Calculated properties

| Crystal | Symmetry | Theory | Result |
|---|---|---|---|
| BS | R3m | r²SCAN+rVV10 | energy cost of exfoliation per unit area (ΔE_exf) 17.7 meV/Å^2; energy per atom required to isolate a layer from the bulk 35 meV atom⁻¹; monolayer E_vac − E_VBM 6.25 eV; depth of the monolayer conduction band minimum below the vacuum level 3.12 eV |
| InCrS3 | P21/m, No. 11 | r²SCAN+rVV10 | energy cost of exfoliation per unit area (ΔE_exf) 20.4 meV/Å^2; energy per atom required to isolate a layer from the bulk 48 meV atom⁻¹; monolayer E_vac − E_VBM 6.70 eV; depth of the monolayer conduction band minimum below the vacuum level 5.18 eV |
| Ba3NiAu | C2/m, No. 12 | r²SCAN+rVV10 | energy cost of exfoliation per unit area (ΔE_exf) 37.4 meV/Å^2; energy per atom required to isolate a layer from the bulk 195 meV atom⁻¹; layer thickness between outermost atomic planes 3.97 Å; basal spacing of the crystal 7.55 Å; closest interlayer contact distance 4.25 Å |
| Ta4Pt3S16 | C2/m, No. 12 | r²SCAN+rVV10 | energy cost of exfoliation per unit area (ΔE_exf) 22.4 meV/Å^2; energy per atom required to isolate a layer from the bulk 74 meV atom⁻¹; monolayer density of states at the Fermi level 0.13 per eV per atom; energy overlap between the valence and conduction bands of a single layer 0.14 eV; Φ_monolayer 5.66 eV |